Simulation summary

## isolated neutral Sc–Cs atom pair, lowest-lying state found, measured from the free-atom dissociation limit
scalar-relativistic r2SCAN results
remark: not checked against measurements
interatomic potential at 2 Å: 5.322 eV
interatomic potential at 2.2 Å: 2.435 eV
interatomic potential at 2.4 Å: 0.999 eV
interatomic potential at 2.6 Å: 0.262 eV
interatomic potential at 2.8 Å: -0.149 eV
interatomic potential at 3 Å: -0.386 eV

## an isolated pair of neutral K and Hf atoms, lowest electronic state found, relative to the separate atoms
scalar-relativistic r2SCAN results
remark: not checked against measurements; lacks spin-orbit coupling, which matters here
interatomic potential at 2.8 Å: -0.127 eV
interatomic potential at 3 Å: -0.265 eV

## isolated neutral Mg–Ba atom pair, lowest-lying state found, measured from the free-atom dissociation limit
scalar-relativistic Hartree-Fock results
remark: not checked against measurements
interatomic potential at 1.8 Å: 11.40 eV
interatomic potential at 2 Å: 6.835 eV
interatomic potential at 2.2 Å: 4.365 eV
interatomic potential at 2.4 Å: 2.935 eV
interatomic potential at 2.6 Å: 2.002 eV
interatomic potential at 2.8 Å: 1.270 eV

## isolated neutral V–Bi atom pair, lowest-lying state found, measured from the free-atom dissociation limit
scalar-relativistic Hartree-Fock results
remark: not checked against measurements
interatomic potential at 0.7 Å: 798.4 eV
interatomic potential at 0.8 Å: 484.3 eV
interatomic potential at 0.9 Å: 309.8 eV

## isolated neutral Xe–Ba atom pair, lowest-lying state found, measured from the free-atom dissociation limit
scalar-relativistic LDA results
remark: not checked against measurements
interatomic potential at 2.4 Å: 3.573 eV
interatomic potential at 2.6 Å: 1.763 eV
interatomic potential at 2.8 Å: 0.847 eV
interatomic potential at 3 Å: 0.398 eV
interatomic potential at 3.25 Å: 0.149 eV
interatomic potential at 3.5 Å: 0.043 eV

## isolated neutral Co–Y atom pair, lowest-lying state found, measured from the free-atom dissociation limit
scalar-relativistic MP2 results
remark: not checked against measurements
interatomic potential at 0.8 Å: 291.7 eV
interatomic potential at 0.9 Å: 165.1 eV
interatomic potential at 1 Å: 95.05 eV
interatomic potential at 1.1 Å: 54.17 eV

## an isolated pair of neutral Si and Os atoms, lowest electronic state found, relative to the separate atoms
scalar-relativistic r2SCAN results
remark: not checked against measurements
interatomic potential at 0.25 Å: 9915.1 eV
interatomic potential at 0.3 Å: 6324.0 eV
interatomic potential at 0.35 Å: 4240.4 eV
interatomic potential at 0.4 Å: 2950.9 eV
interatomic potential at 0.45 Å: 2095.4 eV
interatomic potential at 0.5 Å: 1510.4 eV

## isolated neutral Kr–Pb atom pair, lowest-lying state found, measured from the free-atom dissociation limit
scalar-relativistic PBE0 results
remark: not checked against measurements; lacks spin-orbit coupling, which matters here
interatomic potential at 1.8 Å: 13.36 eV
interatomic potential at 2 Å: 6.523 eV
interatomic potential at 2.2 Å: 3.108 eV
interatomic potential at 2.4 Å: 1.408 eV
interatomic potential at 2.6 Å: 0.580 eV
interatomic potential at 2.8 Å: 0.196 eV

## isolated neutral Mo–Re atom pair, lowest-lying state found, measured from the free-atom dissociation limit
scalar-relativistic MP2 results
remark: not checked against measurements
interatomic potential at 0.4 Å: 7220.2 eV
interatomic potential at 0.45 Å: 5042.0 eV
interatomic potential at 0.5 Å: 3547.4 eV
interatomic potential at 0.6 Å: 1883.7 eV
interatomic potential at 0.7 Å: 1075.8 eV
interatomic potential at 0.8 Å: 629.6 eV

## isolated neutral Na–Kr atom pair, lowest-lying state found, measured from the free-atom dissociation limit
scalar-relativistic Hartree-Fock results
remark: not checked against measurements
interatomic potential at 0.5 Å: 835.8 eV
interatomic potential at 0.6 Å: 493.7 eV
interatomic potential at 0.7 Å: 291.4 eV
interatomic potential at 0.8 Å: 177.6 eV
interatomic potential at 0.9 Å: 114.2 eV
interatomic potential at 1 Å: 77.47 eV

## an isolated pair of neutral H and Os atoms, lowest electronic state found, relative to the separate atoms
scalar-relativistic PBE0 results
remark: not checked against measurements; lacks spin-orbit coupling, which matters here
interatomic potential at 1 Å: 6.104 eV
interatomic potential at 1.1 Å: 2.164 eV
interatomic potential at 1.2 Å: -0.231 eV
interatomic potential at 1.3 Å: -1.634 eV

## isolated neutral Ga–Mo atom pair, lowest-lying state found, measured from the free-atom dissociation limit
scalar-relativistic CCSD(T) results
remark: not checked against measurements
interatomic potential at 0.45 Å: 2762.4 eV
interatomic potential at 0.5 Å: 2040.6 eV
interatomic potential at 0.6 Å: 1080.6 eV
interatomic potential at 0.7 Å: 599.6 eV
interatomic potential at 0.8 Å: 356.2 eV
interatomic potential at 0.9 Å: 222.7 eV

## isolated neutral Cr–As atom pair, lowest-lying state found, measured from the free-atom dissociation limit
scalar-relativistic Hartree-Fock results
remark: not checked against measurements
interatomic potential at 1.2 Å: 46.70 eV
interatomic potential at 1.3 Å: 30.99 eV
interatomic potential at 1.4 Å: 21.02 eV
interatomic potential at 1.5 Å: 14.48 eV
interatomic potential at 1.6 Å: 9.925 eV
interatomic potential at 1.8 Å: 4.314 eV

## isolated neutral B–Mg atom pair, lowest-lying state found, measured from the free-atom dissociation limit
scalar-relativistic Hartree-Fock results
remark: not checked against measurements
interatomic potential at 0.3 Å: 694.6 eV
interatomic potential at 0.35 Å: 499.3 eV
interatomic potential at 0.4 Å: 362.6 eV
interatomic potential at 0.45 Å: 266.2 eV
interatomic potential at 0.5 Å: 198.0 eV
interatomic potential at 0.6 Å: 114.6 eV

## isolated neutral Ge–Zr atom pair, lowest-lying state found, measured from the free-atom dissociation limit
scalar-relativistic r2SCAN results
remark: not checked against measurements
interatomic potential at 0.7 Å: 609.7 eV
interatomic potential at 0.8 Å: 364.9 eV
interatomic potential at 0.9 Å: 230.0 eV

## an isolated pair of neutral Ne and Na atoms, lowest electronic state found, relative to the separate atoms
scalar-relativistic ωB97M-V results
remark: not checked against measurements
interatomic potential at 1.4 Å: 5.094 eV
interatomic potential at 1.5 Å: 3.200 eV
interatomic potential at 1.6 Å: 2.039 eV
interatomic potential at 1.8 Å: 0.884 eV
interatomic potential at 2 Å: 0.438 eV
interatomic potential at 2.2 Å: 0.254 eV

## isolated neutral Ti–Sb atom pair, lowest-lying state found, measured from the free-atom dissociation limit
scalar-relativistic LDA results
remark: not checked against measurements
interatomic potential at 0.25 Å: 11389.2 eV
interatomic potential at 0.3 Å: 7351.4 eV
interatomic potential at 0.35 Å: 4951.9 eV
interatomic potential at 0.4 Å: 3469.3 eV
interatomic potential at 0.45 Å: 2515.1 eV
interatomic potential at 0.5 Å: 1872.2 eV

## an isolated pair of neutral Zn and Re atoms, lowest electronic state found, relative to the separate atoms
scalar-relativistic LDA results
remark: not checked against measurements
interatomic potential at 0.35 Å: 7858.3 eV
interatomic potential at 0.4 Å: 5307.2 eV
interatomic potential at 0.45 Å: 3716.0 eV
interatomic potential at 0.5 Å: 2668.7 eV
interatomic potential at 0.6 Å: 1415.1 eV
interatomic potential at 0.7 Å: 767.2 eV

## isolated neutral Cd–Ba atom pair, lowest-lying state found, measured from the free-atom dissociation limit
scalar-relativistic LDA results
remark: not checked against measurements
interatomic potential at 0.35 Å: 9622.8 eV
interatomic potential at 0.4 Å: 6719.7 eV
interatomic potential at 0.45 Å: 4840.5 eV
interatomic potential at 0.5 Å: 3566.7 eV
interatomic potential at 0.6 Å: 1989.4 eV
interatomic potential at 0.7 Å: 1164.4 eV

## an isolated pair of neutral Ar and K atoms, lowest electronic state found, relative to the separate atoms
scalar-relativistic MP2 results
remark: not checked against measurements
interatomic potential at 0.45 Å: 1071.9 eV
interatomic potential at 0.5 Å: 813.2 eV
interatomic potential at 0.6 Å: 502.1 eV
interatomic potential at 0.7 Å: 331.3 eV
interatomic potential at 0.8 Å: 219.0 eV
interatomic potential at 0.9 Å: 143.2 eV

## isolated neutral F–V atom pair, lowest-lying state found, measured from the free-atom dissociation limit
scalar-relativistic Hartree-Fock results
remark: not checked against measurements
interatomic potential at 0.125 Å: 10257.6 eV
interatomic potential at 0.15 Å: 7475.5 eV
interatomic potential at 0.2 Å: 4293.0 eV
interatomic potential at 0.25 Å: 2666.3 eV
interatomic potential at 0.3 Å: 1771.8 eV
interatomic potential at 0.35 Å: 1245.0 eV

## isolated neutral O–Ag atom pair, lowest-lying state found, measured from the free-atom dissociation limit
scalar-relativistic CCSD(T) results
remark: not checked against measurements
interatomic potential at 0.2 Å: 7136.7 eV
interatomic potential at 0.25 Å: 4427.7 eV
interatomic potential at 0.3 Å: 2886.1 eV
interatomic potential at 0.35 Å: 1975.7 eV
interatomic potential at 0.4 Å: 1411.1 eV
interatomic potential at 0.45 Å: 1033.8 eV

## an isolated pair of neutral As and Sn atoms, lowest electronic state found, relative to the separate atoms
scalar-relativistic Hartree-Fock results
remark: not checked against measurements
interatomic potential at 1.3 Å: 50.49 eV
interatomic potential at 1.4 Å: 33.45 eV
interatomic potential at 1.5 Å: 22.08 eV
interatomic potential at 1.6 Å: 14.35 eV
interatomic potential at 1.8 Å: 5.546 eV
interatomic potential at 2 Å: 1.729 eV

## isolated neutral Mo–Pd atom pair, lowest-lying state found, measured from the free-atom dissociation limit
scalar-relativistic PBE0 results
remark: not checked against measurements
interatomic potential at 1.3 Å: 45.29 eV
interatomic potential at 1.4 Å: 27.82 eV
interatomic potential at 1.5 Å: 17.05 eV
interatomic potential at 1.6 Å: 10.47 eV
interatomic potential at 1.8 Å: 3.048 eV
interatomic potential at 2 Å: 0.079 eV